First-principles data

Within DFT-r2SCAN, an I atom occupying a Se lattice site in ordered ZnSe0.25S0.75 (P-43m) (an ordered alloy) is found to have a Bader charge of the I atom in charge state +1 of -0.40 e. Within DFT-r2SCAN, I on As's site in Ga7AlAs8 (F-43m) (an ordered alloy, on the 16e site with 1 Al + 3 Ga neighbours at a mean 2.45 Å) is found to have a Bader charge of the I atom in charge state +2 of -0.53 e and a Bader charge of the I atom in charge state 0 of -0.58 e.